Task: estimate the OFR2 result for Pb substituting for Pd in MoSi2-type Ti2Pd in I4/mmm (1 in 9).
Answer: density of electronic states g(E) within roughly 0.4 eV on either side of the Fermi level 0.817 states/eV per atom

Q: What does HSE06 give for orthorhombic MgHf5Ir6 in Immm?
A: The density of electronic states g(E) within roughly 0.4 eV on either side of the Fermi level is 0.381 states/eV per atom.

Q: What does r2SCAN+D3(BJ) give for sodium incorporated on the copper sublattice (NaCu) in orthorhombic Cu2GeS3 in Imm2 (10% Na doping)?
A: The density of electronic states g(E) within roughly 0.4 eV on either side of the Fermi level is 0.102 states/eV per atom.

Task: estimate the r²SCAN result for neutral tin on the silver site (SnAg) in cubic AgSnBi in F-43m (24 atoms per supercell).
Answer: density of electronic states g(E) within roughly 0.4 eV on either side of the Fermi level 0.345 states/eV per atom

Q: What does optB88-vdW give for a neutral Sn-on-Ru antisite in La3Ru2Sn7 in P2/m (24-atom cell)?
A: The density of electronic states g(E) within roughly 0.4 eV on either side of the Fermi level is 0.520 states/eV per atom.

Task: estimate the GGA-PBEsol result for zirconium incorporated on the manganese sublattice (ZrMn) in tetragonal MnAl in P4/mmm (substitution level 1/16).
Answer: density of electronic states g(E) within roughly 0.4 eV on either side of the Fermi level 0.628 states/eV per atom, spin polarisation near the Fermi level -29.19 %, total spin magnetic moment of the cell 33.92 μ_B and largest local spin magnetic moment μ_spin 2.561 μ_B

Q: What does rev-vdW-DF2 give for indium incorporated on the silver sublattice (InAg) in tetragonal Pd2AgSe4 in I41/amd (substitution level 1/4)?
A: The density of electronic states g(E) within roughly 0.4 eV on either side of the Fermi level is 0.511 states/eV per atom.

Task: estimate the GGA-PBEsol result for aluminum incorporated on the indium sublattice (AlIn) in antiperovskite Ni3InN (substitution level 1/8).
Answer: density of electronic states g(E) within roughly 0.4 eV on either side of the Fermi level 0.439 states/eV per atom

Q: What does HSE03 give for Mo4ReS8Se2 in Cm?
A: The density of electronic states g(E) within roughly 0.4 eV on either side of the Fermi level is 0.364 states/eV per atom.

Task: estimate the rMS-RPBEl result for tetragonal Ti3Pd5 in P4/mmm.
Answer: density of electronic states g(E) within roughly 0.4 eV on either side of the Fermi level 0.683 states/eV per atom

Task: estimate the HSE06 result for Pb substituting for Nb in A15 Nb3Pt in Pm-3n (8.33% Pb).
Answer: density of electronic states g(E) within roughly 0.4 eV on either side of the Fermi level 0.650 states/eV per atom

Task: estimate the OFR2 result for hexagonal Co2Al5 in P63/mmc.
Answer: density of electronic states g(E) within roughly 0.4 eV on either side of the Fermi level 0.279 states/eV per atom

Q: What does MGGAC give for a neutral Ag vacancy (next to 3 Ag and 9 Pt) in Pt2Ag in P3 (36-atom cell)?
A: The density of electronic states g(E) within roughly 0.4 eV on either side of the Fermi level is 0.757 states/eV per atom.

Q: What does mBEEF give for tetragonal MgLaSn in P4/nmm?
A: The density of electronic states g(E) within roughly 0.4 eV on either side of the Fermi level is 0.720 states/eV per atom.

Q: What does revTPSS give for trigonal SnSb11 in P3m1?
A: The density of electronic states g(E) within roughly 0.4 eV on either side of the Fermi level is 0.268 states/eV per atom.

Q: What does r2SCAN+SOC give for a neutral native barium interstitial (Ba_i) in tetragonal Ba2PtZn3Ga4 in P-4m2 (30 atoms per supercell)?
A: The density of electronic states g(E) within roughly 0.4 eV on either side of the Fermi level is 0.466 states/eV per atom.

Task: estimate the GGA-PBEsol result for orthorhombic Sc2Ti2SiGe in Imma.
Answer: density of electronic states g(E) within roughly 0.4 eV on either side of the Fermi level 0.909 states/eV per atom and ΔE_mix vs. P4/nmm ScTiSi and P4/nmm ScTiGe 0.157 meV/atom

Task: estimate the GFN1-xTB (tight binding) result for orthorhombic TaSi3C4 in Amm2.
Answer: density of electronic states g(E) within roughly 0.4 eV on either side of the Fermi level 0.389 states/eV per atom

Q: What does r2SCAN+SOC give for rhombohedral Hf2GaC in R3m?
A: The density of electronic states g(E) within roughly 0.4 eV on either side of the Fermi level is 0.292 states/eV per atom.

Task: estimate the r2SCAN+rVV10+SOC result for Zn substituting for Al (site 2 of 3) in FeAl6 in Cmcm (1 in 24).
Answer: density of electronic states g(E) within roughly 0.4 eV on either side of the Fermi level 0.296 states/eV per atom

Task: estimate the r²SCAN result for strontium incorporated on the lanthanum sublattice (SrLa) in rhombohedral Mg9LaY2 in R-3m (substitution level 1/4).
Answer: density of electronic states g(E) within roughly 0.4 eV on either side of the Fermi level 0.792 states/eV per atom

Q: What does GGA-PBEsol give for silver incorporated on the nickel sublattice (AgNi) (site 2 of 6) in trigonal Fe3Co2PtNi6 in P3m1 (5.56% Ag doping)?
A: The density of electronic states g(E) within roughly 0.4 eV on either side of the Fermi level is 1.220 states/eV per atom, the spin polarisation near the Fermi level is -55.09 %, the total spin magnetic moment of the cell is 44.77 μ_B and the largest local spin magnetic moment μ_spin is 2.682 μ_B.

Q: What does HSE06 give for neutral gold on the hafnium site (AuHf) in hexagonal HfAuZn4 in P6/mmm (36 atoms per supercell)?
A: The density of electronic states g(E) within roughly 0.4 eV on either side of the Fermi level is 0.285 states/eV per atom.

Task: estimate the MGGAC result for indium incorporated on the palladium sublattice (InPd) (10-fold site) in hexagonal HfPdGa in P-62c (substitution level 1/12).
Answer: density of electronic states g(E) within roughly 0.4 eV on either side of the Fermi level 0.374 states/eV per atom

Q: What does HISS give for rhombohedral Ba6PdAu2Ag in R3?
A: The density of electronic states g(E) within roughly 0.4 eV on either side of the Fermi level is 0.573 states/eV per atom.

Task: estimate the vdW-DF result for antimony incorporated on the silicon sublattice (SbSi) (next to 3 Ru, 4 Sc and 2 Ti) in monoclinic Sc2TiRu3Si3 in Cm (substitution level 1/9).
Answer: density of electronic states g(E) within roughly 0.4 eV on either side of the Fermi level 0.448 states/eV per atom

Q: What does GFN1-xTB (tight binding) give for a neutral silicon-site vacancy (VSi) (site 6 of 8) in monoclinic GeSi4C2 in Cm (42 atoms per supercell)?
A: The density of electronic states g(E) within roughly 0.4 eV on either side of the Fermi level is 0.165 states/eV per atom.

Task: estimate the r²SCAN result for PtBi2 in P-3m1.
Answer: density of electronic states g(E) within roughly 0.4 eV on either side of the Fermi level 0.548 states/eV per atom

Task: estimate the GGA-PBEsol result for a neutral Zn-on-Ag antisite (14-fold site) in RhAg3Zn4 in P4/mmm (32-atom cell).
Answer: density of electronic states g(E) within roughly 0.4 eV on either side of the Fermi level 0.266 states/eV per atom

Q: What does vdW-DF2 give for Pd8Al7Ga in I4/mmm (close pair)?
A: The density of electronic states g(E) within roughly 0.4 eV on either side of the Fermi level is 0.338 states/eV per atom.

Task: estimate the r²SCAN result for trigonal Ru5Co7 in P3m1.
Answer: density of electronic states g(E) within roughly 0.4 eV on either side of the Fermi level 0.990 states/eV per atom, spin polarisation near the Fermi level -27.67 % and largest local spin magnetic moment μ_spin 1.939 μ_B

Task: estimate the v2-sregTM result for a neutral native silicon interstitial (Si_i) in tetragonal ZrNi5Si in P4/mmm (28 atoms per supercell).
Answer: density of electronic states g(E) within roughly 0.4 eV on either side of the Fermi level 0.455 states/eV per atom